{"formula": "Mg₃Ni₃Rh₈Ga₂", "sg": "Pm3̄m", "case": "u: 1.0, j: 0.1, double counting: fixed, kelvin: 600", "xc": "PBEsol+DMFT at 600 K with U = 1 eV, J = 0.1 eV and a fixed double counting, paramagnetic", "paramagnetic DMFT band gap [eV]": 0.0, "mass renormalisation factor within DMFT": 1.10, "electronic specific heat coefficient γ per formula unit from dynamical mean-field theory [mJ/(mol K²)]": 54.9, "DMFT long-time local moment along one axis in the paramagnetic state, maximum over sites [μB]": 0.20, "largest equal-time local moment along one axis in DMFT [μB]": 1.11}
{"formula": "Fe₃Pd₄Al₈", "sg": "Pm3̄m", "case": "double counting: fixed, bands: pbesol, kelvin: 600", "xc": "PBEsol+DMFT at 600 K with a fixed double counting, paramagnetic", "paramagnetic DMFT band gap [eV]": 0.0, "mass renormalisation factor within DMFT": 2.17, "electronic specific heat coefficient γ per formula unit from dynamical mean-field theory [mJ/(mol K²)]": 60.2, "DMFT long-time local moment along one axis in the paramagnetic state, maximum over sites [μB]": 0.82, "largest equal-time local moment along one axis in DMFT [μB]": 1.78}
{"formula": "Pr₄Mn₈GeSi₃C₄", "sg": "Pm", "xc": "r2SCAN+DMFT at 600 K with a fixed double counting, paramagnetic", "remark": "4f levels left out; 4f moments left out", "paramagnetic DMFT band gap [eV]": 0.0, "DMFT persistent local moment [μB]": 1.41}
{"formula": "G-phase MnAl₁₂", "xc": "r2SCAN+DMFT at 600 K with a fixed double counting, paramagnetic", "paramagnetic DMFT band gap [eV]": 0.0, "mass renormalisation factor within DMFT": 1.07, "electronic specific heat coefficient γ per formula unit from dynamical mean-field theory [mJ/(mol K²)]": 6.4, "largest equal-time local moment along one axis in DMFT [μB]": 1.90, "DMFT long-time local moment along one axis in the paramagnetic state, maximum over sites [μB]": 0.16}
{"formula": "V₉Mn₁₂InGa₂", "sg": "I4/mmm", "case": "double counting: fixed, bands: pbesol, kelvin: 600", "xc": "PBEsol+DMFT at 600 K with a fixed double counting, paramagnetic", "paramagnetic DMFT band gap [eV]": 0.0, "mass renormalisation factor within DMFT": 2.19, "electronic specific heat coefficient γ per formula unit from dynamical mean-field theory [mJ/(mol K²)]": 224.2, "DMFT long-time local moment along one axis in the paramagnetic state, maximum over sites [μB]": 1.04, "largest equal-time local moment along one axis in DMFT [μB]": 2.31}
{"formula": "CaLaCo₂N₂", "sg": "P4̄m2", "case": "double counting: fixed, bands: pbesol, kelvin: 600", "xc": "PBEsol+DMFT at 600 K with a fixed double counting, paramagnetic", "paramagnetic DMFT band gap [eV]": 0.0, "mass renormalisation factor within DMFT": 2.68, "electronic specific heat coefficient γ per formula unit from dynamical mean-field theory [mJ/(mol K²)]": 46.1, "DMFT long-time local moment along one axis in the paramagnetic state, maximum over sites [μB]": 0.90, "largest equal-time local moment along one axis in DMFT [μB]": 1.63}
{"formula": "Zr₂Co₂NiCuIn₂", "sg": "P4̄m2", "case": "double counting: fixed, bands: r2scan, kelvin: 600", "xc": "r2SCAN+DMFT at 600 K with a fixed double counting, paramagnetic", "paramagnetic DMFT band gap [eV]": 0.0}
{"formula": "LuYMoFe₃", "sg": "P6₃mc", "case": "double counting: fixed, bands: r2scan, kelvin: 600", "xc": "r2SCAN+DMFT at 600 K with a fixed double counting, paramagnetic", "paramagnetic DMFT band gap [eV]": 0.0, "DMFT long-time local moment along one axis in the paramagnetic state, maximum over sites [μB]": 0.81, "largest equal-time local moment along one axis in DMFT [μB]": 1.99}
{"formula": "NiPd₅", "sg": "C2/m", "case": "double counting: fixed, bands: pbesol, kelvin: 600", "xc": "PBEsol+DMFT at 600 K with a fixed double counting, paramagnetic", "paramagnetic DMFT band gap [eV]": 0.0, "mass renormalisation factor within DMFT": 1.48, "electronic specific heat coefficient γ per formula unit from dynamical mean-field theory [mJ/(mol K²)]": 45.0, "DMFT long-time local moment along one axis in the paramagnetic state, maximum over sites [μB]": 0.73, "largest equal-time local moment along one axis in DMFT [μB]": 1.07}
{"formula": "TaMn2", "sg": "P63/mmc", "case": "double counting: fixed, bands: pbesol, kelvin: 600", "xc": "PBEsol+DMFT at 600 K with a fixed double counting, paramagnetic", "paramagnetic DMFT band gap [eV]": 0.0, "mass renormalisation factor within DMFT": 1.90, "electronic specific heat coefficient γ per formula unit from dynamical mean-field theory [mJ/(mol K²)]": 29.8, "DMFT long-time local moment along one axis in the paramagnetic state, maximum over sites [μB]": 1.10, "largest equal-time local moment along one axis in DMFT [μB]": 2.32}
{"formula": "Mn₃FeBe₂B₄", "sg": "Amm2", "case": "double counting: fixed, bands: pbesol, kelvin: 600", "xc": "PBEsol+DMFT at 600 K with a fixed double counting, paramagnetic", "paramagnetic DMFT band gap [eV]": 0.0, "mass renormalisation factor within DMFT": 1.59, "electronic specific heat coefficient γ per formula unit from dynamical mean-field theory [mJ/(mol K²)]": 21.8, "DMFT long-time local moment along one axis in the paramagnetic state, maximum over sites [μB]": 0.53, "largest equal-time local moment along one axis in DMFT [μB]": 1.80}
{"formula": "W₃Mo₄Mn", "sg": "Im3̄m", "xc": "PBEsol+DMFT at 600 K with a fixed double counting, paramagnetic", "paramagnetic DMFT band gap [eV]": 0.0, "largest equal-time local moment along one axis in DMFT [μB]": 2.80, "DMFT long-time local moment along one axis in the paramagnetic state, maximum over sites [μB]": 2.15}